We ran HSE06 at r2SCAN's lattice on substitutional C next to substitutional N in diamond cubic Si (Fd-3m, no. 227) (trigonal C_3v center, charge q = -1) and found that its ⟨d(C–Si)⟩ (defect C, 3 neighbors, 64-site cell, 1 k-point) is 1.871 Å and its ⟨d(N–Si)⟩ (defect N, 3 neighbors, 64-site cell, 1 k-point) is 1.836 Å.

We ran scalar-relativistic r2SCAN on a pair of neutral Na and Lu atoms in vacuum (lowest-lying state found, taken as positive with the positive pole at Lu) and found that its net electric dipole at a pair distance of 2 Å is -1.17 D, its net electric dipole at a pair distance of 2.2 Å is -1.42 D, its net electric dipole at a pair distance of 2.4 Å is -1.60 D, its net electric dipole at a pair distance of 2.6 Å is -1.80 D, its net electric dipole at a pair distance of 2.8 Å is -1.05 D and its net electric dipole at a pair distance of 3 Å is -1.29 D.

When a Cl interstitial defect in As2Se3 (C2/m, no. 12) is calculated with r2SCAN+rVV10 with HSE06 band edges (remark: a lower state may be missing; not converged with the cell's size; this method missed its lab check), the (1-/1+) charge transition level above the VBM is 0.54 eV and the (1-/1+) charge transition level below the CBM is 0.52 eV.

When Sn on the Si site in 3C-SiC (neutral, defect concentration 1 × 10²⁰ cm⁻³) is calculated with r2SCAN + T-matrix and Boltzmann transport (remark: this method missed its lab check; may not be converged in the phonon mesh), the phonon heat conductivity at a temperature of 200 K is 276 W m-1 K-1, the phonon heat conductivity at a temperature of 400 K is 170 W m-1 K-1 and the phonon heat conductivity at a temperature of 600 K is 123 W m-1 K-1.

We ran r2SCAN on a Cl interstitial defect in CoSi (P2_13, no. 198) (remark: a host atom left its site as it relaxed) and found that its relaxation volume V_rel calculated with a supercell of 216 lattice sites is 25.2 Å³, its shortest defect–Co distance is 1.94 Å and its Bader charge of the Cl defect atom is -1.10 e.

We ran r2SCAN ΔSCF on an O atom (of a hydroxyl; neighbours Zn at 2.12 Å (which has 4 O), Zn at 2.13 Å (4 O), In at 2.21 Å (6 O); H at 0.996 Å; 1.0 Å from the defect) at interstitial H (charge +1; as a hydroxyl; nearest metals Zn at 2.5 Å, In at 2.6 Å, Zn at 2.6 Å, In at 2.8 Å and In at 3.0 Å) in amorphous InGaZnO4 of low density (4.75 g/cm³) (remark: a learned potential made the glass; without the cell's charged background, about 0.2 eV higher per unit of positive charge) and found that its O 1s core-level binding energy shift relative to the O average in the defect-free film is 1.91 eV.

We ran HSE06 on r2SCAN geometries on a Ga atom (bonded to 4 O; 3.73 Å from the defect) at interstitial H (charge -1; as a hydroxyl; nearest metals Ga at 2.3 Å, In at 2.5 Å, In at 2.7 Å, In at 2.9 Å and Zn at 3.2 Å) in non-crystalline In–Ga–Zn oxide with [In]:[Ga]:[Zn] = 2:2:1 (remark: such values missed their lab check; a learned potential made the glass; metals trap two of the electrons, and in HSE06 such forms are almost never as stable as charge +1; the sign means little, as η is near 1) and found that its quadrupole interaction constant C_Q of the ⁷¹Ga nucleus is 23.6 MHz.

When the oxidation of the Si–Si bond in the silicon cluster model Si(SiH3)2(OH)-SiH3 by HO2⁻ in aqueous solution (no additional explicit water molecules, 1 M etchant, stepwise oxidation) is calculated with ωB97M-V/SMD//B3LYP-D4 (remark: this method missed its lab check; with so few waters the separated reactants lie too high, so the etchant seems too reactive), the E_el(reactant complex) − E_el(separated reactants) is -69.7 kJ mol⁻¹, the E_elec rel. to isolated reactants (TS1, Si-O formation/H transfer) is -37.5 kJ mol⁻¹, the electronic energy change on forming the intermediate adduct from the isolated reactants is -77.6 kJ mol⁻¹, the electronic energy of the second transition state relative to the separated reactants (Si-O forms, Si-Si breaks, O-O breaks and H transfer) is -68.0 kJ/mol and the electronic energy of the post-reaction complex with respect to the separated reactants is -594.9 kJ mol⁻¹.